Calculated properties

## Cs4Mg3H10 in Cmce, interstitial H
r²SCAN with HSE06 band edges results
transition level above valence band (+1/-1): 2.66 eV
transition level below conduction band (+1/-1): 1.61 eV

## Ba2Ti4O9F2 in C2/m, Cl on O's site, site 2a at 0 0 0
r²SCAN with HSE06 band edges results
remark: further charges may be stable
zero phonon line (hole capture at charge 0): 3.62 eV
relaxation energy (hole capture at charge 0): 0.83 eV
mean phonon energy (hole capture at charge 0): 75 meV
lower bound on the Huang Rhys factor (hole capture at charge 0): 11.0
classical barrier to nonradiative capture (hole capture at charge 0): 2.35 eV
emission peak if radiative (hole capture at charge 0): 2.79 eV